* Ru substituting for Ti at the coincidence interface of C54 TiSi2(001) with bcc Ta(110), one solute atom per 1.18 nm², matched at 6:15 surface cells, rotated by 10.7°, Ta strained by 1.6% and 0.2%, with a the shortest axis and c the longest: r²SCAN (remark: not checked against measurements; an idealized interface, with no sites tried inside the Ta) segregation energy from a substitutional site in bulk TiSi2 (negative if bound) (most stable site) -0.75 eV
* hydroxylated α-cristobalite SiO2(101) (4.9 OH/nm², single silanols), etch step (*CH2)2(*O)SiF + H(g) → (*CH2)2SiF• + *OH (H• breaking the Si-O back bond, from the O side; CH2 in place of two of the site's O neighbours), 1.63 nm² cell: r2SCAN+rVV10 change in the cell's outward dipole (with the products adsorbed, from the surface before the step) -0.01 e Å